Calculated properties

Compound, Space group, System, Functional, Theoretical width of the largest electronic gap close to EF [eV], Theoretical E_gap (HOMO-LUMO) [eV], lab value
alpha-Zn3P2, P42/nmc, "Mo substituting for Zn (site 3 of 3), 1 in 24", HSE06 hybrid DFT, 0.465, 0.465, "undoped Zn3P2 (tetragonal, P42/nmc): band gap = 1.5 eV (direct)"